[HISS] tetragonal Pb₅Se₄Te [No. 139], (1 0 0) surface plane, slab thickness = 8.7 Å: ionization potential = 5.08 eV
[SCAN] orthorhombic Ta₃W₁₃ [No. 38] (remark: doubtful: it includes the strain energy of another functional's geometry): formation energy = -0.05 eV/atom
[DFT-r2SCAN] Rb2HgO2 [I4/mmm], Li substituting for Hg, 1 in 9: calculated widest gap near the Fermi level = 2.402 eV, calculated gap between filled and empty levels = 0.000 eV
[DD-r²SCANH] rhombohedral SrGa₂B₂O₇ [No. 155]: calculated widest gap near the Fermi level = 8.088 eV, calculated gap between filled and empty levels = 8.088 eV
[DFT-r2SCAN] OsAl, (110) surface slab, approx. thickness 11 Å, Ir instead of the outermost Os: calculated band gap = 0.00 eV
[DFT-r2SCAN] tetragonal FeCoSn₄ [No. 97]: density of states within about 0.4 eV of the Fermi level = 0.518 states/eV per atom, spin polarisation near the Fermi level = -23.89 %, largest spin moment on one atom = 2.484 μB
[DFT-r2SCAN] tetragonal BaAgTeF [No. 129], Li(Ag), 1 out of 8: calculated widest gap near the Fermi level = 2.196 eV, calculated gap between filled and empty levels = 2.196 eV
[DFT-HSE06] orthorhombic Y₂Ni₂Ga [No. 71], (0 1 0) surface plane, slab thickness = 7.9 Å: density of states within about 0.2 eV of the Fermi level = 0.628 states/eV per atom